Computed values

(-111) surface of monoclinic HfO2, originally clean, then dosed with 0.8 HBr per nm², recoil ejection of OH from the surface, kick along the outward normal to the group OH as a whole, which has 2 O-Hf bonds to the surface and whose O lies 1.11 Å below the highest atom, 1.31 nm² cell at 0 K, one trajectory after a recoil of 7.527 eV
functional: r²SCAN molecular dynamics
Δr_max of the slab atoms as the ejected OH comes clear: 0.18 Å